First-principles data

1. gas-phase dissociative electron attachment e⁻ + MoCp(CO)2(NO) → MoCp(CO)2⁻ + NO: ωB97M-V//ωB97X-D3(BJ) (remark: not checked against measurements) thermochemical threshold energy at 0 K 1.63 eV
2. gas-phase dissociative electron attachment e⁻ + ZrCp2Cl → ZrCpCl + Cp⁻: r²SCAN-D4//ωB97X-D3(BJ) (remark: not checked against measurements) thermochemical threshold energy at 0 K 2.59 eV
3. HfF + F⁺ + 2e⁻ channel in the electron ionization of gas-phase HfF₂: B2GP-PLYP-D3(BJ)//ωB97X-D3(BJ) (remark: not checked against measurements; the spin-orbit correction may lower a closed shell slightly too much) thermochemical threshold energy at 0 K 24.12 eV
4. gas-phase dissociative electron attachment e⁻ + GaH3(NCMe) → GaH3⁻ + MeCN, NCMe: acetonitrile: B2GP-PLYP-D3(BJ)//ωB97X-D3(BJ) (remark: not checked against measurements) thermochemical threshold energy at 0 K 0.39 eV